Formula	Space group	Case	Theory	Remark	Result
Y3NO3	R-3m	neutral Y vacancy (next to 2 N and 4 O), 28-atom cell, from the pure elements	r2SCAN meta-GGA	-	formation energy 9.83 eV
SnAg₃	Pm3̄m	-	HISS	doubtful	density of states within about 0.4 eV of the Fermi level 0.239 states/eV per atom
WMnCa₂N₄	Pmn2₁	neutral N vacancy (V_{N}) (site 2 of 3), vs. pure elements, 32 atoms/cell	SevenNet-l3i5 (machine-learned potential)	-	formation energy 2.93 eV
NiFe₂As	I4/mmm	(100) slab, thickness t = 3.5 Å	r2SCAN+SOC	-	density of states within about 0.2 eV of the Fermi level 0.569 states/eV per atom; largest spin moment on one atom 3.113 μB; largest orbital moment on one atom, in size 0.056 μB
CrIr3	Pm-3m	(311) surface, 6.8 Å film	DFT (PBEsol)	-	surface energy 3.54 J/m²
PdV	-	(001)-oriented film, ~12 Å thick, outermost Pd replaced by Co	HSE06 hybrid DFT	-	work function 4.38 eV
Ni₈P	I4/mmm	-	WC	-	magnetic moment 0.27 μB per atom
W₃HfC₄	C2/m	(010) slab, thickness t = 7.8 Å	DFT (PBEsol)	-	work function 4.34 eV
Al₂GaInN₄	P3m1	C on the N site (C_{N}) (site 7 of 8), substituted fraction x = 1/24	DSH	-	computed gap between filled and empty levels 0.000 eV
MnWN2	P63/mmc	Cr substituting for W, 1 in 8	optPBE-vdW	doubtful: it includes the strain energy of another functional's geometry	substitution energy -0.26 eV
rutile VO2	P42/mnm	-	DFT (PBEsol)	-	density of states within about 0.4 eV of the Fermi level 0.541 states/eV per atom; spin polarisation near the Fermi level 69.62 %; largest spin moment on one atom 0.861 μB
AlRh₂Sc₃	P4/mmm	-	DFT (PBEsol)	-	lowest optical phonon at the zone centre (negative if imaginary) 104.2 cm⁻¹